First-principles data

## GaF3 in the amorphous phase, top Ga atom (originally bonded to 5 F) carrying 3 Cl (the surface has 3 F fewer), lateral cell area of 1.39 nm²
r2SCAN+rVV10 results
remark: one site of one small amorphous model
atoms-in-molecules (AIM) Bader charge of Ga: 1.86 e
summed ligand Bader charge: -1.60 e
outward displacement Δz of the gallium atom: 0.22 angstrom
shortest surface bond of the Ga atom: 1.84 angstrom
number of surface atoms still bonded to the Ga atom: 2

## fluorinated beta-Ga2O3(010), 11.6 F/nm², top Ga atom (originally bonded to 3 F and 2 O) carrying 2 I (the surface has 2 F fewer), lateral cell area of 1.37 nm²
r2SCAN+rVV10 results
remark: a state may be metastable; the surface is metastable, as it has a lower form
atoms-in-molecules (AIM) Bader charge of Ga: 1.56 e
summed ligand Bader charge: -0.53 e
outward displacement Δz of the gallium atom: 0.13 angstrom
shortest surface bond of the Ga atom: 1.83 angstrom
number of surface atoms still bonded to the Ga atom: 2